crystal; space group; case; method; remark; result
ZrSi2N4; R3m; -; HSE06; -; computed min. direct gap 3.315 eV
Ga3NPSb; P3m1; -; MACE-MPA-0 (machine-learned potential); -; B_0 58 GPa
Li2BiSbSe4; P2/m, #10; -; GGA-PBEsol; -; CBM effective mass 0.17 m_e
Ag2La3In; P4/mmm, #123; -; SevenNet-0 (machine-learned potential); -; B_0 48 GPa
Na2SrPbBr6; R3, #146; -; LDA; -; ΔE_f -1.78 eV atom⁻¹
MoPt2Au2; P-3m1, #164; -1% uniaxial strain along [1-100]; GGA-PBEsol; -; min. optical phonon freq. at Γ (imag. as negative) 31.61 cm-1
Cs2AlVTe4; C2, #5; -; PET-OMat-S (machine-learned potential); -; "S-wave velocity of the polycrystalline material 0.995 km s⁻¹; θ_D from the mean sound velocity 94.33 K"
ScZrP2; R-3m, #166; -; PET-OMAD-S (machine-learned potential); -; ΔE_f -1.53 eV atom⁻¹
K4CuP2S8; P-1, #2; -; GGA-PBEsol; -; B_0 15 GPa
titanium tritelluride (TiTe3); P2_1/m, #11; at 8 GPa; r²SCAN+D3(BJ); -; "a-axis lattice constant 5.690 Å; unit-cell edge length b 3.573 Å; c-axis length 9.371 Å; volumetric mass density 7.590 g/cm^3; average nearest-neighbor distance 2.759 Å; shortest Ti nearest-neighbour distance 2.749 Å"
molybdenum dioxydifluoride (MoO2F2); Pmc2_1, #26; -; vdW-DF2; -; mean atomic volume 20.9 Å³ per atom
LiCa2AgI6; R3, #146; -; GGA-PBEsol; without LO-TO splitting; top zone-centre optical mode 218 cm-1
CaMgGe; P6_3/mmc, #194; -; HSE06; -; "elastic stiffness constant C33 43.46 GPa; elastic stiffness constant C44 42.88 GPa; Poisson's ratio (Voigt–Reuss–Hill average) 0.178; isotropic aggregate V_P 5.313 km s⁻¹; S-wave velocity of the polycrystalline material 3.324 km s⁻¹; θ_D from the mean sound velocity 380.4 K"
Y2Ni2Al; Immm, #71; on the lattice of Er2Ni2Al; GGA-PBEsol; without LO-TO splitting; top zone-centre optical mode 320 cm-1
La3NOS2; C2/m; +2.25% shear strain between [100] and [010]; r²SCAN; without LO-TO splitting; top zone-centre optical mode 533 cm-1
BeZn2CdSeTe3; Pm, #6; -; r²SCAN+D3(BJ); -; mean atomic volume 26.6 Å³ per atom
K2TlTaSe4; I-42m, #121; -2.4% biaxial strain in the (001) plane; r²SCAN+D3(BJ)+SOC; -; mean atomic volume 29.7 Å³ per atom
Ba2ZrTiN4; P4mm, #99; +2.4% biaxial strain in the (001) plane; LDA; without LO-TO splitting; top zone-centre optical mode 793 cm-1
NbW3Ni2Al6; R3m, #160; -; r²SCAN; -; "DOS within ~0.4 eV of E_F 0.323 states/eV per atom; maximum zone-centre vibrational frequency of the computational cell 591.6 cm-1; enthalpy of mixing ΔH_mix from the R-3m end members W2NiAl3 and Nb2NiAl3 -13.73 meV per atom"
CdInAsTe; R3m, #160; -; r²SCANh; -; computed E_gap 0.46 eV
Cs4GaBr5; I4, #79; -; LAK; -; computed min. direct gap 4.026 eV
InAlPAs; R3m, #160; +0.5% biaxial strain in the (0001) plane; MS2; -; "strain energy E_s 0.589 meV per atom; average in-plane normal stress (+ tensile, − compressive) 0.780 GPa"
TaAu2; P6/mmm, #191; -; LDA; -; mean atomic volume 16.4 Å³ per atom
LaAgMgAl4; P4/mmm; on the lattice of LaAgMgIn4; SOGGA; without LO-TO splitting; top zone-centre optical mode 232 cm-1
Na2LiZr3Rh3Sn3; Imm2, #44; -; HISS; -; B_0 133 GPa
Ag3NbS2TeSe; Cm; +2% biaxial strain in the (001) plane; GGA-PBEsol; -; mean atomic volume 28.4 Å³ per atom
Mg2S3O; P2_1, #4; -; r²SCAN; -; "a-axis lattice constant 5.844 Å; unit-cell edge length b 5.753 Å; c-axis length 5.859 Å; volumetric mass density 2.711 g/cm^3; average nearest-neighbor distance 2.004 Å; conventional unit cell angle β 90.30 °"
perite PbBiO2Cl; -; -; GGA-PBEsol; doubtful: two programs disagree under PBEsol; mean κ_lat of the monoisotopic crystal at T = 300 K 2.641 W/(m K)
Tl3SbSe3; R3m; -; r²SCAN; -; min. optical phonon freq. at Γ (imag. as negative) 26.68 cm-1
Zn2SnPbSb4; I-4, #82; at 3 GPa; LDA; -; computed E_gap 0.00 eV
MgAg2SnSe4; I-42m; -; HSEsol; -; computed E_gap 0.99 eV
K2YBiTe4; P2/m, #10; -; AM05; -; ΔE_f -0.98 eV atom⁻¹